DFT results

compound, system, theory, remark, "core-level Cu 2p3/2 binding energy (from the Fermi level, calibrated to one measured line) [eV]", core-level Cu 2p3/2 binding-energy shift (relative to the substrate's own line) [eV]
adsorbate-free Cu (111) facet, "surface Cu atom (bonded to 9 Cu, and to Zr of the adsorbate; 0.1 Å above the adsorbate-free surface's top heavy atom) beside intact adsorbed Zr(NMe2)4, coverage = 0.67/nm2", PBEsol ΔSCF on r2SCAN+rVV10 geometries, "its lab check passed, but had no case like this", 932.62, -0.20